Simulation summary

| Crystal | Space group | Functional | Formation enthalpy [eV/atom] |
|---|---|---|---|
| F6 Ge1 Tl2 | P-3m1, No. 164 | r2SCAN | -2.46 |
| K3PaSn2S6 | C2/m | r2SCAN+rVV10 | -1.34 |